Calculated properties

hybrid DFT (HSE06) gives In on Si's site in 4H-SiC [P63mc] (4H polytype, charge 0, spin 1/2, on the hexagonal site of Si, about C1 symmetry, nucleus: In with 4 C at 2.10 to 2.18 Å, part of the defect, 2.18 Å from the atom with the most spin) an e²Qq/h of ¹¹⁵In of 335 MHz, an asymmetry parameter of the electric-field-gradient (EFG) tensor of 0.25, a spin density integrated over the atom's Voronoi cell of 0.044 electrons, a s-orbital spin population in the atom's PAW sphere of -0.009 electrons, a local p-channel spin population (PAW-sphere projection) of 0.056 electrons and a d-projected spin magnetization within the atom's PAW sphere of 0.018 electrons.
PBEsol on r2SCAN+rVV10 geometries gives Si in place of Hf at the head-to-tail 90° domain wall on (011) in polar orthorhombic (Pca21) HfO2 (a twin that exchanges b and c, by the operation (a,c,b), charge 0, defect at (0, 0, 0) of the non-polar parent's cell, one defect per 74 Å² of wall, wall moving with oxygen staying in its cation tetrahedron) (remark: not checked against measurements; the wall slides freely from some places; only estimated from the clean wall's barrier) a maximum cumulative energy rise as the domain wall passes the defect, easier direction of 0.562 eV and a maximum cumulative energy rise as the domain wall passes the defect, harder direction of 0.563 eV.
ωB97M-V//ωB97X-D3(BJ) predicts that gaseous WCp(CO) (name: carbonyl(cyclopentadienyl)tungsten) (remark: not checked against measurements; a ground state's spin is unsure; spin-contaminated; the ion may have a lower form) has an EA_ad of 0.98 eV.
r2SCAN+rVV10 gives atomic Cl adsorbed on TiN(111), with a full layer of NH in the places of the next N (θ = 1.08 nm⁻²) (remark: an idealized termination) a deformation energy of the surface of 0.28 eV, an adsorbate-surface interaction energy E_int at the adsorbed geometry of -3.28 eV, a nonlocal correlation contribution to the adsorption energy (dispersion) of -0.11 eV, a change in zero-point energy upon adsorption of 0.02 eV and an ω_max of the adsorbate (harmonic) of 175 1/cm.
one-shot HSE06 on r2SCAN+rVV10 orbitals and geometries predicts that a free-standing (011) film of 8 cation layers cut from polar orthorhombic (Pca21) ZrO2 (polar axis c, with 1 × (F⁻ added on the positive face and H⁺ added on the negative face) per 38 Å² cell) (remark: not checked against measurements; rough, as the bare film leaves this phase) has an energy of reaction of the pristine film with HF, per charge pair formed on its faces (negative if exothermic) of -1.184 eV.
r2SCAN+rVV10 predicts that a free-standing (001) film of 4 cation layers cut from polar orthorhombic (Pca21) Hf0.5Zr0.5O2 (polar axis c, Hf and Zr in alternate planes, with 1 × (F⁻ added on the positive face and O replaced by F on the negative face) per 26 Å² cell) (remark: not checked against measurements) has a normalised mid-film polar displacement δ/δ_bulk along the bulk displacement direction of 112 %, a mid-film cation–anion polar displacement (in-plane magnitude) of 0.032 angstrom and a cation off-centring towards the positive face, measured relative to the anions at the film centre of 0.325 angstrom.
LAK on r2SCAN geometries gives an O atom (bonded to 2 In, 1 Ga and 1 Zn; 3.96 Å from the defect) at interstitial H (charge -1; as a hydroxyl; nearest metals In at 2.4 Å, In at 2.5 Å, In at 2.9 Å, Ga at 2.9 Å and Ga at 3.3 Å) in amorphous In-Ga-Zn-O (In:Ga:Zn = 3:1:1) (remark: such values missed their lab check; a learned potential made the glass; metals trap two of the electrons, and in HSE06 such forms are almost never as stable as charge +1; the sign means little, as η is near 1) a ¹⁷O NMR quadrupolar coupling parameter C_Q of -1.09 MHz.
DFT (PBEsol) predicts that perovskite SrTiO3 with 2 In for Ti and 1 O vacancy in 4 formula units (lowest arrangement found, stress-free, space group Cm, pseudocubic axes a ≤ b ≤ c, single domain at 0 K and fixed strain) (remark: the same calculation in r2SCAN+rVV10 missed its lab check; a very soft mode makes the permittivity uncertain along one axis; omits the quantum motion that keeps real SrTiO3 non-polar) has an average static permittivity ⟨ε_s⟩ of 28.1, a static ε_r (E ∥ a) of 40.0, a zero-frequency dielectric constant for E ∥ b of 28.3 and a static ε_r along c of 16.1.